DFT results

| crystal | symmetry | theory | result |
|---|---|---|---|
| monoclinic Mn₃TeO₈ | C2/m, #12 | HSE06 hybrid DFT | sizes of the largest moments within atomic spheres (Mn) 3.32 μB |
| Ba6IrTe2I3 | C2/m | HSE06 hybrid DFT | sizes of the largest moments within atomic spheres (Ir) 0.16 μB |
| monoclinic Sr₂ScUO₆ | P2₁/c, #14 | HSE06 hybrid DFT | sizes of the largest moments within atomic spheres (U) 0.88 μB |
| triclinic Li₄MnNbW₂O₁₂ | P1, #1 | HSE06 hybrid DFT | sizes of the largest moments within atomic spheres (Mn) 3.32 μB |
| trigonal Rb₃CdMn₂Cl₉ | P-3m1, #164 | HSE06 hybrid DFT | sizes of the largest moments within atomic spheres (Mn) 4.46 μB |
| triclinic C₁₂H₁₂AgCuN₃O₇ | P-1, #2 | HSE06 hybrid DFT | sizes of the largest moments within atomic spheres (Cu) 0.75 μB |
| Na4Ag3PbF12 | Im-3 | HSE06 hybrid DFT | sizes of the largest moments within atomic spheres (Ag) 0.60 μB |
| monoclinic Tl₂VBr₆ | C2/m, #12 | HSE06 hybrid DFT | sizes of the largest moments within atomic spheres (V) 1.04 μB |
| trigonal NiCr₅O₉ | P-3, #147 | HSE06 hybrid DFT | sizes of the largest moments within atomic spheres (Cr) 2.45 μB; sizes of the largest moments within atomic spheres (Ni) 1.68 μB |
| monoclinic Sr₃TcO₆ | P2₁/c, #14 | HSE06 hybrid DFT | sizes of the largest moments within atomic spheres (Tc) 0.54 μB |
| tetragonal YMg₃₀MnO₃₂ | P4/mmm, #123 | HSE06 hybrid DFT | sizes of the largest moments within atomic spheres (Mn) 3.66 μB |
| rhombohedral Na₂PbNiCl₆ | R3, #146 | HSE06 hybrid DFT | sizes of the largest moments within atomic spheres (Ni) 1.70 μB |
| triclinic K₂InTiBr₆ | P-1, #2 | HSE06 hybrid DFT | sizes of the largest moments within atomic spheres (Ti) 0.87 μB |
| monoclinic Mn₃O₅F | C2/m, #12 | HSE06 hybrid DFT | sizes of the largest moments within atomic spheres (Mn) 3.15 μB; sizes of the largest moments within atomic spheres (O) 0.10 μB |
| triclinic FeCl₃F₄ | P-1, #2 | HSE06 hybrid DFT | sizes of the largest moments within atomic spheres (Fe) 4.03 μB; sizes of the largest moments within atomic spheres (Cl) 0.17 μB; sizes of the largest moments within atomic spheres (F) 0.12 μB |
| Suzuki-phase Na₆MnBr₈ | - | HSE06 hybrid DFT | sizes of the largest moments within atomic spheres (Mn) 4.59 μB |
| monoclinic Sr₂VF₆ | P2₁/c, #14 | HSE06 hybrid DFT | sizes of the largest moments within atomic spheres (V) 2.21 μB |
| monoclinic CuAs₂O₆ | C2/c, #15 | HSE06 hybrid DFT | sizes of the largest moments within atomic spheres (Cu) 0.80 μB |
| Rb2NaCeCl6 | Fm-3m | HSE06 hybrid DFT | sizes of the largest moments within atomic spheres (Ce) 0.98 μB |
| NaCo(SO4)2 | C2/m | HSE06 hybrid DFT | sizes of the largest moments within atomic spheres (Co) 3.14 μB |
| tetragonal LaCrO₄ | I4₁/amd, #141 | HSE06 hybrid DFT | sizes of the largest moments within atomic spheres (Cr) 0.77 μB |
| monoclinic SrLaMnRuO₆ | Pc, #7 | HSE06 hybrid DFT | sizes of the largest moments within atomic spheres (Mn) 4.06 μB; sizes of the largest moments within atomic spheres (Ru) 1.52 μB |
| tetragonal Ac₄NiGa₃O₁₂ | I4/mmm, #139 | HSE06 hybrid DFT | sizes of the largest moments within atomic spheres (Ni) 0.91 μB |
| monoclinic CdMnI₄ | C2/m, #12 | HSE06 hybrid DFT | sizes of the largest moments within atomic spheres (Mn) 4.64 μB |